Ir2NbGa in I4/mmm
functional: DFT (r2SCAN)
smallest principal value of the plasma frequency tensor: 2.40 eV
largest plasma energy ħω_p along any direction: 4.81 eV
√⟨v_F²⟩: 5.32 10⁵ m/s
ρλ product: 26.6 10⁻¹⁶ Ω m²
product of bulk resistivity and mean free path along the most favourable axis: 14.8 10⁻¹⁶ Ω m²
ρ0λ along the worst transport axis: 44.2 10⁻¹⁶ Ω m²